Computed values

We ran DFT (PBEsol) on a (110) film of HgTe (about 12 Å thick) and found that its ionization potential is 4.82 eV. When Cd on the Ag site (Cd_Ag) in Heusler LiAg2Sn (Fm-3m, cubic) (1 in 16) is calculated with DFT (PBE), the average DOS within approximately ±0.4 eV of the Fermi level is 0.251 states/eV per atom. When the (010) surface of HfWO4 (Pmmm) (10.3 Å film) is calculated with WC, the specific surface energy is 1.28 J/m2. We ran DFT (PBEsol) on the neutral O interstitial (O_i) in Nb2WCN2 (P3m1, trigonal) (24-atom cell) and found that its greatest distance moved by any host atom is 0.680 Å. We ran DFT (PBE) on the (0001) surface of trigonal Te (P3121) (5.9 Å film) and found that its electron affinity is 4.79 eV. Measurements on Te (P3121) find an electron affinity of 4.6 eV. When the (010) surface of brookite TiO2 (Pbca) (9.2 Å film) is calculated with DFT (PBEsol), the ionization potential is 7.92 eV. As measured, TiO2 (anatase, I41/amd) has an ionisation energy of 7.3 eV (valence band maximum relative to vacuum). We ran DFT (PBEsol) on Ti on the Hf site (Ti_Hf) in MgCu2-type HfMo2 (1 in 8) and found that its energy of substitution is 0.56 eV. When a (100)-oriented TiIrO4 surface (Cmmm, orthorhombic) (12.8 Å film) is calculated with DFT (PBEsol), the vacuum work function is 5.89 eV. We ran LAK on a neutral vacancy on the Cs sublattice (V_Cs) in Cs2NbF6 (P-3m1, trigonal) (27-atom cell) (remark: doubtful) and found that its average DOS within approximately ±0.4 eV of the Fermi level is 0.457 states/eV per atom. We ran DFT (PBEsol) on a neutral vacancy on the As sublattice (V_As) (site 4 of 6) in Ga4ScAlAs6 (Cm, monoclinic) (36-atom cell) (remark: doubtful) and found that its total spin magnetic moment of the cell is 0.246 μ_B and its maximum atom-resolved spin moment is 0.022 μ_B. We ran r2SCAN+SOC on a (11-20)-oriented In2BPSb2 surface (P3m1, trigonal) (8.4 Å film) (remark: doubtful: it includes the strain energy of another functional's geometry) and found that its specific surface energy is 0.37 J/m2. When a (110)-oriented CoCuAl surface (I4mm, tetragonal) (10.0 Å film) is calculated with DFT (PBEsol), the specific surface energy is 2.05 J/m2.